Calculated properties

According to PBE0-D3(BJ)//ωB97X-D3(BJ), the post-reactive complex in the gas-phase reaction of TaH3(CH3O)2 with H2 to give TaH4(CH3O) and CH3OH (singlet state) (remark: not checked against measurements) has a relative enthalpy ΔH at 298 K (isolated reactants taken as zero) of 112.7 kJ mol⁻¹.
At the r2SCAN-D4//ωB97X-D3(BJ) level, the IrCl3···CH3OH precursor complex on the gas-phase oxidative-addition pathway to IrH(CH3O)Cl3 (spin multiplicity 3) (remark: not checked against measurements; strong spin-orbit coupling is left out) shows a relative enthalpy ΔH at 298 K (isolated reactants taken as zero) of -116.8 kJ mol⁻¹.
According to r2SCAN-D4//ωB97X-D3(BJ), the product complex of the vapor-phase ligand redistribution SiHCl(CH3)2 + Al(CH3)3 → SiH(CH3)3 + Al(CH3)2Cl (singlet state) (remark: not checked against measurements) has a relative enthalpy ΔH at 298 K (isolated reactants taken as zero) of -108.4 kJ mol⁻¹.
According to ωB97M-V//ωB97X-D3(BJ), the reactant complex of the gas-phase protolysis ReF6 + HN(CH3)2 → Re(N(CH3)2)F5 + HF (doublet) (remark: not checked against measurements; strong spin-orbit coupling is left out) has a relative enthalpy ΔH at 298 K (isolated reactants taken as zero) of -84.0 kJ mol⁻¹.
At the PBE0-D3(BJ)//ωB97X-D3(BJ) level, the NiCl2···SiHCl3 precursor complex on the gas-phase oxidative-addition pathway to NiH(SiCl3)Cl2 (spin multiplicity 3) (remark: not checked against measurements) shows a relative enthalpy ΔH at 298 K (isolated reactants taken as zero) of -33.3 kJ mol⁻¹.
According to ωB97M-V//ωB97X-D3(BJ), the reactant complex of the gas-phase protolysis MnCp2 + CH3CH2OH → Mn(CH3CH2O)Cp + CpH (sextet) (remark: not checked against measurements; a ground state's spin is unsure) has a relative enthalpy ΔH at 298 K (isolated reactants taken as zero) of -33.2 kJ mol⁻¹.
According to PBE0-D3(BJ)//ωB97X-D3(BJ), the reactant complex of the gas-phase ligand exchange Cu(acac)2 + SiCl4 → Cu(acac)Cl + SiCl3OC(CH3)(CHC(CH3)(O)) (doublet; acac: acetylacetonate) (remark: not checked against measurements) has a relative enthalpy ΔH at 298 K (isolated reactants taken as zero) of -23.0 kJ mol⁻¹.
At the ωB97M-V//ωB97X-D3(BJ) level, the CoCl2···CH4 precursor complex on the gas-phase oxidative-addition pathway to CoH(CH3)Cl2 (S = 3/2) (remark: not checked against measurements) shows a relative enthalpy ΔH at 298 K (isolated reactants taken as zero) of -6.1 kJ mol⁻¹.
According to ωB97M-V//ωB97X-D3(BJ), the reactant complex of the gas-phase insertion AlH(CH3)2 + SiHCl → AlH(SiHClCH3)(CH3) (singlet) (remark: not checked against measurements) has a relative enthalpy ΔH at 298 K (isolated reactants taken as zero) of -159.4 kJ mol⁻¹.
At the PBE0-D3(BJ)//ωB97X-D3(BJ) level, the reactant complex of the gas-phase ligand exchange WH2Cp2 + BCl3 → WHCp2Cl + BHCl2 (singlet state) (remark: not checked against measurements) shows a relative enthalpy ΔH at 298 K (isolated reactants taken as zero) of -44.1 kJ mol⁻¹.
According to ωB97M-V//ωB97X-D3(BJ), the reactant complex of the gas-phase oxidative addition Rh(acac) + HBr → RhH(acac)Br (triplet; acac: acetylacetonate) (remark: not checked against measurements; a ground state's spin is unsure) has a relative enthalpy ΔH at 298 K (isolated reactants taken as zero) of -60.7 kJ mol⁻¹.
At the PBE0-D3(BJ)//ωB97X-D3(BJ) level, an intermediate of the gas-phase ligand exchange W(CH3)6 + AlH3 → WH(CH3)5 + AlH2(CH3) (singlet, with both the old and the new bonds) (remark: not checked against measurements) shows a relative enthalpy ΔH at 298 K (isolated reactants taken as zero) of -117.0 kJ mol⁻¹.
At the PW6B95-D3(BJ)//ωB97X-D3(BJ) level, the reactant complex of the gas-phase protolysis AlH(CH3)2 + HN(CH3)2 → AlH(N(CH3)2)(CH3) + CH4 (singlet state) (remark: not checked against measurements) shows a relative enthalpy ΔH at 298 K (isolated reactants taken as zero) of -118.1 kJ mol⁻¹.
According to PBE0-D3(BJ)//ωB97X-D3(BJ), the reactant complex of the gas-phase protolysis TaH3Cp2 + HCl → TaH2Cp2Cl + H2 (singlet state) (remark: not checked against measurements) has a relative enthalpy ΔH at 298 K (isolated reactants taken as zero) of -34.4 kJ mol⁻¹.
According to ωB97M-V//ωB97X-D3(BJ), an intermediate of the gas-phase ligand exchange Mo(CH2CHCH2)Cp(CO)2 + AlH(CH3)2 → MoHCp(CO)2 + Al(CH2CHCH2)(CH3)2 (on the singlet surface, new bonds made with the old ones still present) (remark: not checked against measurements) has a relative enthalpy ΔH at 298 K (isolated reactants taken as zero) of -42.3 kJ mol⁻¹.
According to ωB97M-V//ωB97X-D3(BJ), the reactant complex of the gas-phase abstraction WOF4 + GeH3 → WOF3 + GeH3F (doublet) (remark: not checked against measurements; strong spin-orbit coupling is left out) has a relative enthalpy ΔH at 298 K (isolated reactants taken as zero) of -15.7 kJ mol⁻¹.